Simulation summary

With DFT-r2SCAN, we obtain for a vanadium atom occupying a Si lattice site neighboring a Ga atom occupying a Si lattice site in 4H-SiC (space group No. 186) (4H stacking, defect charge 0, Si site with 4×C at 1.89 to 1.90 Å plus Si site with 4×C at 1.88 to 1.89 Å) (remark: such values missed their lab check) an initial-state Si 2p core-level binding energy shift relative to the pristine crystal, averaged over 2 atoms at 4.1 Å from the defect center (lower value of 2 inequivalent site types at that distance) of -0.18 eV, an initial-state ΔEB(Si 2p) w.r.t. perfect crystal (avg. of 2 atoms at r = 4.1 Å from defect center, higher-valued of 2 site types at this r) of 0.18 eV, an initial-state C 1s core-level binding energy shift relative to the pristine crystal for an atom 4.5 Å from the defect center of 0.20 eV and an initial-state Si 2p core-level binding energy shift relative to the pristine crystal for an atom 4.6 Å from the defect center of 0.16 eV.
With DFT-r2SCAN, we obtain for an O atom occupying a N lattice site neighboring a Hf atom occupying a Si lattice site in β-Si3N4 (charge state -3, at the N site coordinated by 3 Si at 1.73–1.74 Å) (remark: such values missed their lab check; the frozen core may make Si's shifts 10 to 20% too large) an initial-state Si 2p core-level shift (CLS) in binding energy vs. pristine bulk, mean over 2 atoms 2.2 Å from the defect centre of -2.71 eV, an initial-state Si 2p core-level binding energy shift relative to the pristine crystal for an atom 2.4 Å from the defect center of -1.65 eV, an initial-state Si 2p core-level binding energy shift relative to the pristine crystal for an atom 3.3 Å from the defect center of -1.70 eV and an initial-state Si 2p core-level binding energy shift relative to the pristine crystal for an atom 4.0 Å from the defect center of -0.90 eV.
With DFT-r2SCAN, we obtain for the Cu interstitial neighboring a Hf atom occupying a Si lattice site in alpha-quartz SiO2 (space group No. 154) (defect charge of +1) (remark: such values missed their lab check) an initial-state Si 2p core-level shift (CLS) in binding energy vs. pristine bulk, mean over 2 atoms 3.8 Å from the defect centre of 0.48 eV, an initial-state Si 2p core-level binding energy shift relative to the pristine crystal, averaged over 2 atoms at 4.1 Å from the defect center (lower value of 2 inequivalent site types at that distance) of 0.97 eV, an initial-state Si 2p core-level shift (CLS, binding-energy scale) from pristine bulk for one atom in the shell 4.1 Å from the defect center, higher in value of the shell's 2 site classes of 1.20 eV and an initial-state O 1s core-level binding energy shift relative to the pristine crystal for an atom 5.2 Å from the defect center of 0.94 eV.
Calculations on the O vacancy neighboring a N atom occupying an O lattice site in ZrSiO4 (space group No. 141) (defect charge of -1) with DFT-r2SCAN (remark: such values missed their lab check) yield an initial-state Si 2p core-level binding energy shift relative to the pristine crystal for an atom 2.5 Å from the defect center of -0.81 eV, an initial-state O 1s core-level shift (CLS) in binding energy vs. pristine bulk, mean over 4 atoms 2.7 Å from the defect centre of -0.33 eV, an initial-state Si 2p core-level binding energy shift relative to the pristine crystal for an atom 2.8 Å from the defect center of -0.72 eV, an initial-state O 1s core-level binding energy shift relative to the pristine crystal for an atom 3.0 Å from the defect center of -0.46 eV, an initial-state O 1s core-level binding energy shift relative to the pristine crystal for an atom 3.2 Å from the defect center of -0.47 eV and an initial-state O 1s core-level shift (CLS) in binding energy vs. pristine bulk, mean over 2 atoms 3.3 Å from the defect centre of -0.26 eV.